Calculations on polar orthorhombic (Pca21) Hf0.5Zr0.5O2 with Ge on 6.25% of the cation sites ((001) film at 0% biaxial strain, one quasi-random Hf15Zr15Ge2O64 cell, single domain, axis 1 the long one and 3 along the polarization as counted from fluorite) with GGA-PBEsol (remark: not checked against measurements) yield a piezoelectric coefficient e33 of -1.66 C/m², a piezoelectric coefficient e31 of -2.30 C/m², a piezoelectric coefficient e32 of -1.79 C/m², a piezoelectric coefficient e15 of -0.42 C/m² and a piezoelectric coefficient e24 of 0.81 C/m².
Calculations on gaseous NiCl2(cod) (cod: 1,5-cyclooctadiene) with ωB97M-V//PBE0-D3(BJ) (remark: a ground state's spin is unsure) yield a ground-state multiplicity of 3.
With RPBE on r²SCAN+rVV10 geometries, we obtain for single Ir atom on freestanding graphene containing a C monovacancy at 6% biaxial tension (remark: not checked against measurements; leaving the opening costs more) a barrier to cross the sheet from its landing position of 1.23 eV.
With r²SCAN+rVV10, we obtain for the reaction Hf(NMe2)2* + 2 F* → Hf vacancy + HfF2(NMe2)2(g) at a top Hf atom (originally bonded to 6 F) on amorphous-state HfF4 (1.39 nm² surface cell) (remark: not checked against measurements; one site of one small amorphous model) a desorption energy of the volatile etch product of 3.30 eV.
With r²SCAN+rVV10, we obtain for the band of the O-H stretch of hydrogen-bonded OH bonded to Si (one mode per cell) at the reacting site after the step O-H* + HfCl4 → O-HfCl3* + HCl on amorphous SiO2 with 4.1 OH per nm² (1.5 nm² cell) (remark: not checked against measurements; one small patch, and a learned potential made the glass; the product may have lower forms) an infrared intensity per cell for polarization perpendicular to the surface of 17 km/mol.
Calculations on Sr7Au3 (P6_3mc, hexagonal) (r2SCAN-relaxed structure) with HSE06 + Boltzmann transport with a constant mean free path (remark: the same calculation in r2SCAN missed its lab check) yield a weak-field ordinary Hall coefficient at 295 K with the magnetic field along the a axis of -2.63 ×10⁻¹⁰ m³/C, an ordinary part of the weak-field Hall coefficient at 295 K for H//c (R_H < 0 if electron-like) of 8.84 ×10⁻¹⁰ m³/C and a direction-averaged initial slope dρ_H/dB of the ordinary Hall resistivity at 295 K (negative if electron-like) of 1.19 ×10⁻¹⁰ m³/C.
Calculations on the gas-phase reaction Ru(C2H5)Cp(CO)2 + SiH(NH2)3 → RuHCp(CO)2 + Si(NH2)3(CH2CH3) (second reactant: a molecular model of a hydride on nitride; surface modeled: silicon nitride) with PW6B95-D3(BJ)//ωB97X-D3(BJ) (remark: not checked against measurements; part of the path wasn't followed, so the barrier may be higher) yield an enthalpy of the singlet transition state relative to the separated reactants at 298 K of 167.1 kJ mol⁻¹.
Calculations on an In atom (bonded to 6 O at 2.11 to 2.44 Å) in amorphous InGaZnO4 of low density (5.24 g/cm³) (defect-free, quenched sample 4) with r²SCAN with semicore states (remark: such values missed their lab check, which had only other elements; a learned potential made the glass) yield a ¹¹⁵In quadrupolar coupling constant C_Q of 221 MHz.
Calculations on the gas-phase reaction SiH3 → SiH2 + H with ωB97M(2)//PBE0-D3(BJ) yield a BDE at 298 K of 286.4 kJ mol⁻¹.
With r²SCAN + T-matrix and Boltzmann transport, we obtain for Au on In's site in zinc-blende InP (F-43m) (neutral, 2 unpaired electrons, 1e20 defects/cm³) (remark: this method missed its lab check; leaves out scattering by the defect's spin or reorientation; sensitive to a small gap between the defect's levels) a k_L (T = 200 K) of 15.9 W/mK, a k_L (T = 400 K) of 10.8 W/mK and a k_L (T = 600 K) of 8.20 W/mK.
Calculations on N_{C} in cubic diamond (C) (in the q = -1 charge state) with GGA-PBEsol (remark: from a small supercell, whose images affect the defect strongly) yield a radial distance R of the 3 nearest C atoms from N of 1.44 Å, a spring constant along the N–C axis for each of the 3 nearest C atoms of 18.3 eV/Å², a d(N–C) for the 4th nearest C atom of 2.16 Å and a bond-stretching force constant k between N and its 4th closest C atom of 11.4 eV/Å².
Calculations on N interstitial in a metal–insulator–metal stack of amorphous Al2O3 with Mo(110) electrodes (1.3 Å from the outermost atomic plane of the electrode at interface 1, 8.9×10¹³ cm⁻²) with HSE (remark: one site in one model; not checked against measurements) yield an E^f at E_F of the metal electrode, vs. N2 molecules of -1.52 eV.
With r²SCAN+rVV10, we obtain for the reaction Zr* + 4 F* + 4 Hhfac(g) → Zr vacancy + Zr(hfac)4(g) + 4 HF(g) at a top Zr atom (originally bonded to already come out onto the surface, 6.4 Å from its site, and has 6 F) on fluorinated monoclinic ZrO2(-111), with 18.0 F per nm² (in a rebuilt form of the surface, 1.33 nm² cell) (remark: this method missed its lab check on which materials etch; the surface has many rebuilt forms, and lower ones may exist; the surface is metastable, as it has a lower form) an overall reaction energy per removed atom of 1.92 eV.
Calculations on F segregant at the N-terminated Rh(111)/WC-type TaN(0001) coincidence interface (solute coverage 1 atom per 1.00 nm², 16:13 coincidence cell, 13.9° rotation, TaN strained 1.5% and 1.5%) with r²SCAN (remark: this method missed its lab check; an idealized interface, with no sites tried inside the TaN; the fracture surfaces are metastable; the host has moments that may be an artifact) yield a Rice-Wang embrittlement energy per solute atom, signed negative for embrittlers and positive for cohesion enhancers, solute ending up on the Rh fracture surface of -1.93 eV and a ΔW_sep per unit area, solute staying with the Rh slab on separation of -0.31 J m-2.
Calculations on Ta_{Sn} in rutile SnO2 (defects of charge +1 at 1 × 10²⁰ cm⁻³, no scattering by free electrons or holes) with HSE06 (partly with r²SCAN force constants) + T-matrix and Boltzmann transport (remark: the same calculation in r2SCAN missed its lab check on dopants that give free carriers; the defect's scattering is probably a little low) yield a mode-averaged phonon-defect scattering rate at 1.5 THz with only the interatomic force constants (IFCs) perturbed of 0.25 ns⁻¹, a mode-averaged phonon-defect scattering rate at 2 THz with only the interatomic force constants (IFCs) perturbed of 1.1 ns⁻¹, a mode-averaged phonon-defect scattering rate at 3 THz with only the interatomic force constants (IFCs) perturbed of 48 ns⁻¹, a mode-averaged phonon-defect scattering rate at 4 THz with only the interatomic force constants (IFCs) perturbed of 31 ns⁻¹, a mode-averaged phonon-defect scattering rate at 6 THz with only the interatomic force constants (IFCs) perturbed of 20 ns⁻¹ and a mode-averaged phonon-defect scattering rate at 8 THz with only the interatomic force constants (IFCs) perturbed of 58 ns⁻¹.
Calculations on Se on N's site in β-Si3N4 (P63/m) (on the N site with 3 Si neighbours at a mean 1.74 Å, net spin 0 μB at charge +1 and 1 μB at charge 0, in a metastable form at charge 0) with r²SCAN (remark: one charge is never the lowest (negative U); this method missed its lab check) yield a (0/+) charge transition level above the VBM of 3.86 eV and a (0/+) charge transition level below the CBM of 1.13 eV.
With ωB97M-V//r²SCAN+rVV10, we obtain for the reaction H(g) + H* → H2(g) (abstraction by a radical) at a surface C atom at a step's edge on hydrogen-terminated 4H-SiC (0001) with bilayer-height steps (2.62 nm² surface cell) (remark: not checked against measurements) an adsorption energy before reaction (negative if bound) of 0.03 eV, a ΔE_rxn from the separated reactants to the separated products of -0.03 eV, an E(adsorbed products) − E(separated reactants), before desorption of -0.10 eV and an E_des of the gaseous product of 0.07 eV.
Calculations on an isolated Ga⁰–Pt⁰ atom pair (lowest-lying state found, rV(r)/(Z_1Z_2) in atomic units) with scalar-relativistic r²SCAN (remark: not checked against measurements) yield a screening function of the repulsive pair potential at 0.35 Å of 0.0841, a screening function of the repulsive pair potential at 0.4 Å of 0.0656, a screening function of the repulsive pair potential at 0.45 Å of 0.0520, a screening function of the repulsive pair potential at 0.5 Å of 0.0415, a screening function of the repulsive pair potential at 0.6 Å of 0.0261 and a screening function of the repulsive pair potential at 0.7 Å of 0.0167.
Calculations on the gas-phase reaction Al(OiPr)3 → AlH(OiPr)2 + Me2CO with ωB97M(2)//PBE0-D3(BJ) (remark: not checked against measurements; the saddle lies below the separated products) yield a one-step enthalpy of the transition state relative to the reactants at 298 K of 147.6 kJ mol⁻¹.
With ωB97M-V/SMD//B3LYP-D4 with 12 explicit outer waters plus a DLPNO-CCSD(T) correction found without them, we obtain for the reaction of [Pt(NH3)2(H2O)2]²⁺ with NH3 in water to give [Pt(NH3)3(H2O)]²⁺ and H2O (remark: the same calculation in ωB97M-V/SMD missed its lab check; the method's mean absolute error on like measurements is 2.3 log units) a lg K for complex formation at 25 °C of 10.1.
Calculations on an adlayer of NH2 on Al/Sc-terminated Al3Sc(111) (1.16 nm² cell) with rev-vdW-DF2 (remark: not checked against measurements) yield an average formation energy per adsorbate at a coverage of 11.2 nm⁻², relative to gas-phase NH3 and H2 of -0.67 eV and an average formation energy per adsorbate at a coverage of 12.1 nm⁻², relative to gas-phase NH3 and H2 of -0.54 eV.
With r²SCAN+rVV10//rev-vdW-DF2, we obtain for MoOCl4 (P-1, triclinic) (remark: not checked against measurements; has imaginary modes) a ΔH_f(298 K), harmonic, vs. Mo(s), O2(g, 1 bar) and Cl2(g, 1 bar) of -1.289 eV atom⁻¹.
With HSE06 ΔSCF on r²SCAN+rVV10 geometries, we obtain for a surface Hf atom (bonded to 6 O, and to F of the adsorbate; 1.6 Å below the adsorbate-free surface's top heavy atom) beside reacted CF2 (split into CHF (with H from the slab, on O) and F (on Hf)) on hydroxylated monoclinic HfO2(-111), with 2.3 terminal OH and 2.3 bridging OH per nm² (coverage 0.76 per nm²) (remark: its lab check passed, but had no case like this; other products may be lower; less sure for a transition metal in a compound) a Hf 4f7/2 core-level shift with respect to the substrate line of 0.23 eV.
Calculations on antipolar orthorhombic (Pbca) HfO2 with Ca on 3.12% of the cation sites and compensating vacancies on 1.56% of the O sites (clamped to the polar phase's (001) plane at -2% biaxial strain, in its own lowest orientation, one quasi-random Hf31CaO63 cell) with r²SCAN+rVV10 yield a Ca effective coordination number of 6.0, a mean bond length around Ca of 2.300 Å, a Hf effective coordination number of 6.7, a mean bond length around Hf of 2.129 Å, an O effective coordination number of 3.4 and a mean bond length around O of 2.130 Å.